DFT results

| Formula | Space group | Case | Functional | Result |
|---|---|---|---|---|
| CdInPSe | R3m, no. 160 | -4.5% strain along the [0001] axis, no transverse cell relaxation | r2SCAN | energy relative to the unstrained cell 19.72 meV/atom; uniaxial stress, positive in tension -5.079 GPa |
| HfSiO4 (hafnium orthosilicate) | I41/amd, no. 141 | +1% equibiaxial strain in (100) | WC | energy relative to the unstrained cell 3.655 meV/atom; mean in-plane stress, positive in tension 5.318 GPa |
| w-boron nitride | - | [11-20] axis strained uniaxially by -3% | r2SCAN | energy relative to the unstrained cell 17.24 meV/atom; uniaxial stress, positive in tension -31.41 GPa |
| scandium aluminum nitride ScAl5N6 | P3m1, no. 156 | +3% equibiaxial strain in (0001) | r2SCAN | energy relative to the unstrained cell 22.96 meV/atom; mean in-plane stress, positive in tension 10.67 GPa |